Simulation summary

an O vacancy near the interface of amorphous La2O3 on amorphous HfO2, 1.2 Å into the amorphous La2O3 from interface 1, at a site bonded to 1 Hf + 3 La, Fermi level at the VBM of amorphous La2O3, against O2 molecules by HISS (remark: one site in one model; includes a wider rearrangement of the stack; not converged with the cell's size; a lower structure may be missing; not checked against measurements) → formation energy (charge +2) -1.16 eV
SiH₃SiH₂ on the Si-terminated IrSi(011) surface (axes b < a < c) with a precoverage of 7.6 Si per nm², cell cross-section 1.57 nm^2 by RPBE//rev-vdW-DF2 (remark: the same calculation in rev-vdW-DF2 missed its lab check on clean surfaces) → formation energy (against SiH4(g) and H2(g)) -0.19 eV
Pt(111) with adsorbed CH₃CHCHC by optB88-vdW//rev-vdW-DF2 (remark: the same calculation in rev-vdW-DF2 missed its lab check) → formation energy (against CH4(g) and H2(g)) 3.10 eV
CoCl on Co/Si-terminated CoSi(100) with 8.5 preadsorbed Cl atoms/nm², cell cross-section 1.17 nm^2 by rev-vdW-DF2 (remark: this method missed its lab check on clean surfaces; the surface itself rearranges; the layer rearranges into a higher form than its reference, and a lower one may exist; an adsorbed state may be short-lived) → formation energy (against Co(s), HCl(g) and H2(g)) 0.86 eV, change in adsorption energy from the clean surface (positive if weaker) 1.69 eV